| Formula | Case | Method | Remark | Thermodynamic energy threshold E_thr at 0 K [eV] |
|---|---|---|---|---|
| gas-phase dissociative ionization e⁻ + Al(OH)(Me-amd)2 → Al(Me-amd)2⁺ + OH + 2 e⁻ | Me-amd: N,N'-dimethylacetamidinato | PBE0-D3(BJ)//ωB97X-D3(BJ) | not checked against measurements | 9.09 |
| gas-phase dissociative electron attachment e⁻ + AsH(OiPr)2 → AsH(OiPr)⁻ + OiPr | - | r2SCAN-D4//ωB97X-D3(BJ) | not checked against measurements | 1.98 |
| gas-phase ion-pair formation e⁻ + HfCl2(OMe)2 → HfCl(OMe)2⁺ + Cl⁻ + e⁻ | - | CCSD(T)//ωB97X-D3(BJ) | not checked against measurements | 8.32 |
| the gas-phase dissociative electron attachment e⁻ + YEt2(NH2) → YEt(NH2) + C2H5⁻ | - | PBE0-D3(BJ)//ωB97X-D3(BJ) | not checked against measurements | 2.98 |
| gas-phase dissociative ionization e⁻ + NbCl4(OtBu) → NbCl4⁺ + OtBu + 2 e⁻ | - | B2GP-PLYP-D3(BJ)//ωB97X-D3(BJ) | not checked against measurements | 11.35 |
| electron-impact ionization of Rh(allyl)(CO)₂ in the gas phase with cleavage to Rh(CO)₂⁺ + neutral allyl, leaving 2 free electrons | - | CCSD(T)//ωB97X-D3(BJ) | not checked against measurements; a ground state's spin is unsure | 11.27 |
| gas-phase dissociative ionization e⁻ + CoCp(PH3) → Co(PH3)⁺ + Cp + 2 e⁻ | - | CCSD(T)//ωB97X-D3(BJ) | not checked against measurements; a large triples correction | 10.25 |
| gas-phase ion-pair formation e⁻ + MgCp(OSiMe3) → Mg(OSiMe3)⁺ (rearranged) + Cp⁻ + e⁻ | - | r2SCAN-D4//ωB97X-D3(BJ) | not checked against measurements | 8.75 |
| the gas-phase dissociative electron attachment e⁻ + Hf(NMe2)3(NSi2H6) → Hf(NMe2)3⁻ + NSi2H6 | - | ωB97M-V//ωB97X-D3(BJ) | not checked against measurements | 5.09 |